DFT results

## Mn₂PO₄Cl in Pna2₁, no. 33
r2SCAN+U results
stiffness matrix element C44: 31.5 GPa
stiffness matrix element C55: 27.8 GPa
stiffness matrix element C66: 22.4 GPa

## CoFeTaSc in F4̄3m, no. 216
r²SCAN results
partial DOS of Sc 3d states at E_F per eV and Sc atom: 0.19
partial DOS of Ta 5d states at E_F per eV and Ta atom: 0.52
partial DOS of Fe 3d states at E_F per eV and Fe atom: 0.38
partial DOS of Co 3d states at E_F per eV and Co atom: 0.21

## Pt₉Mn₂Ti in P4/mmm, no. 123
r2SCAN + spin-orbit coupling results
magnetocrystalline anisotropy coefficient: -1.19 MJ/m³
magnetocrystalline anisotropy energy: -0.67 meV per magnetic atom
spin magnetization μ₀M: 0.62 T

## HfTeO5 in C2/c
HSE06 results
theoretical E_gap: 3.90 eV